Simulation summary

Q: What does r²SCAN on HSE06 geometries give for a Ge atom occupying an Y lattice site adjacent to a Si atom occupying an Y lattice site in bixbyite yttria (charge +1, spin 1/2, on the Y site with 6 O at a mean 2.28 Å and the Y site with 6 O at a mean 2.28 Å, about C1 symmetry, nucleus: Y with 6 O at 2.25 to 2.37 Å, 3.79 Å from the atom with the most spin) (remark: this charge is never the stable one; the isotropic part lacks core polarization)?
A: The A_iso(⁸⁹Y) is -7.97 MHz and the ⁸⁹Y dipolar hyperfine coupling constant T (A∥ = A_iso + 2T) is -0.88 MHz.